Sb2S (No. 129) / r2SCAN+rVV10 / density of states within about 0.2 eV of the Fermi level 0.503 states/eV per atom
AlB4P5 (No. 160) / DFT-PBE / density of states within about 0.2 eV of the Fermi level 0.097 states/eV per atom
Pd2Ge (No. 194) / DFT (LDA) / density of states within about 0.2 eV of the Fermi level 0.600 states/eV per atom
PbGa2Te4, 2D form / LDA (VWN)+SOC / density of states within about 0.2 eV of the Fermi level 0.274 states/eV per atom
RuNiAl2 (P4/mmm), -0.5% uniaxial strain along [100] / WC / density of states within about 0.2 eV of the Fermi level 0.358 states/eV per atom / mean Fermi velocity 5.245 10⁵ m/s / energy relative to the unstrained cell 0.133 meV/atom / uniaxial stress, positive in tension -1.181 GPa
C40 TaGe2 / LDA (VWN) / density of states within about 0.2 eV of the Fermi level 0.381 states/eV per atom
TaN (No. 187), lattice fixed to that of MoN / AM05 / density of states within about 0.2 eV of the Fermi level 0.034 states/eV per atom
ZrN (No. 194), -1% equibiaxial strain in (11-20) / DFT-PBEsol / density of states within about 0.2 eV of the Fermi level 0.253 states/eV per atom / energy relative to the unstrained cell 4.372 meV/atom / mean in-plane stress, positive in tension -5.918 GPa
VGe2As, 2D form / r2SCAN+rVV10 / density of states within about 0.2 eV of the Fermi level 0.378 states/eV per atom
HfW2MoN4 (P-3m1), +2.4% biaxial strain in the (11-20) plane / DFT-PBEsol / density of states within about 0.2 eV of the Fermi level 0.373 states/eV per atom / energy relative to the unstrained cell 26.30 meV/atom / mean in-plane stress, positive in tension 16.72 GPa
HfTi3Si4 (Pm), -2% biaxial strain in the (001) plane / DFT (LDA) / density of states within about 0.2 eV of the Fermi level 0.310 states/eV per atom
CaPd2As2 (No. 139), -1.5% equibiaxial strain in (001) / DFT-r2SCAN / density of states within about 0.2 eV of the Fermi level 0.382 states/eV per atom / energy relative to the unstrained cell 3.359 meV/atom / mean in-plane stress, positive in tension -1.850 GPa
Nb2CN (No. 123), -0.5% equibiaxial strain in (001) / DFT-r2SCAN / density of states within about 0.2 eV of the Fermi level 0.423 states/eV per atom / mean Fermi velocity 8.065 10⁵ m/s / energy relative to the unstrained cell 1.221 meV/atom / mean in-plane stress, positive in tension -3.635 GPa
NbWMoSi6 (No. 42) / DFT (LDA) / density of states within about 0.2 eV of the Fermi level 0.285 states/eV per atom
ordered Ta0.5Nb0.5N (No. 164), -2.4% equibiaxial strain in (0001) / DFT-PBE / density of states within about 0.2 eV of the Fermi level 0.184 states/eV per atom / energy relative to the unstrained cell 30.63 meV/atom / mean in-plane stress, positive in tension -19.67 GPa
IrO2 (P42/mnm), -3% uniaxial strain along [001] / DFT-PBE / density of states within about 0.2 eV of the Fermi level 0.473 states/eV per atom